Calculated properties

| Formula | Symmetry | Case | Method | Remark | Result |
|---|---|---|---|---|---|
| orthorhombic GeSiO4 (1 1 0) surface | #20 | 10.2-Å-thick slab | MACE-MPA-0 (machine-learned potential) | - | E_surf 1.06 J m-2 |
| orthorhombic TiCrO4 (1 0 0) surface | #65 | 6.4-Å-thick slab | optB88-vdW | - | net magnetization 0.33 Bohr magnetons per atom |
| Hf7ZrN8 | P-6m2 | C substituting for N (site 4 of 4), 12.5% C | revPBE | - | DOS within ~0.4 eV of EF 0.237 states/eV per atom |
| NiCu | C2/m | (100) surface, 16.2 Å film | PBEsol | - | net magnetization 0.11 Bohr magnetons per atom |
| monoclinic InGaAlSb3 | #8 | neutral antimony vacancy defect (next to 1 Al, 1 Ga and 2 In), periodic cell with 36 atoms | PBEsol | doubtful | net spin magnetic moment per cell 0.228 μB; largest local magnetic moment (spin contribution) 0.018 μB |
| trigonal HgZn2S2Se | #156 | tellurium atom occupying a selenium lattice site (next to 4 Hg), 1/6 substitution | AM05 | doubtful: it includes the strain energy of another functional's geometry | substitution energy 0.47 eV |
| monoclinic Hf4TiC2N3 | #8 | neutral nitrogen vacancy defect (site 1 of 3), 30-site supercell, all Δμ = 0 relative to the elemental phases | PBEsol | - | ΔEf 3.29 eV |
| monoclinic Co2GaAs (0 0 1) surface | #4 | 9.4-Å-thick slab | r²SCAN | - | theoretical E_gap 0.00 eV |
| 2H-tungsten ditelluride | #194 | 2D sheet, 3 monolayers | PBE | - | CBM depth below vacuum 3.69 eV |
| rhombohedral Zn2Sc3GaO8 | #166 | - | PBE | - | longitudinal acoustic velocity (polycrystalline average) 7.274 km s⁻¹; transverse acoustic velocity vT in polycrystalline form 3.918 km s⁻¹; Debye temperature ΘD from the average sound velocity 571.5 K |
| hexagonal niobium disulfide | #186 | 2D sheet, 4 monolayers | r²SCAN | - | DOS within ~0.2 eV of EF 0.549 states/eV per atom |
| CuPt-ordered GaAlAs2 | #160 | silicon atom occupying a gallium lattice site, 1/7 substitution | LDA | doubtful: it includes the strain energy of another functional's geometry | substitution energy 1.45 eV |